DFT results

| Formula | Space group | Theory | Result |
|---|---|---|---|
| Sc$_{3}$Y$_{4}$ | R$\bar{3}$ | DFT-r2SCAN | net moment 0.28 μB per atom |
| Nb2CSe2 | R-3m | r2SCAN+rVV10 | mean Bader basin volume (Nb) 12.0 Å³; mean Bader basin volume (C) 12.2 Å³; mean Bader basin volume (Se) 25.6 Å³ |
| PdPt14Sb | Cmmm | DFT-r2SCAN | states at the Fermi level per eV per atom of its element (Pd 4d) 0.89; states at the Fermi level per eV per atom of its element (Pt 5d) 1.03; states at the Fermi level per eV per atom of its element (Sb 5s) 0.10; states at the Fermi level per eV per atom of its element (Sb 5p) 0.19 |
| Fe3Zn13 | Amm2 | DFT-r2SCAN | mean Bader basin volume (Fe) 12.7 Å³; mean Bader basin volume (Zn) 13.7 Å³ |
| CrSO$_{4}$·3H$_{2}$O | Cc | r2SCAN+U | mean spins with what they induce (Cr) 4 μB |
| AlCo$_{4}$Se$_{8}$ | F$\bar{4}$3m | DFT-r2SCAN | unscreened plasma energy of free electrons 1.29 eV; lowest plasmon 20.42 eV; sunlight absorbed by an opaque piece 59 %; daylight through a 10 nm film 36 %; mean interband ε2 from 800 to 2500 nm 13 |
| Ba2Pd6PtSb | C2/m | DFT-r2SCAN | bulk modulus 78 GPa |
| Cs6OCl4 | R-3c | DFT-HSE06 | calculated least direct gap 3.36 eV; calculated band gap with spin-orbit coupling 3.36 eV |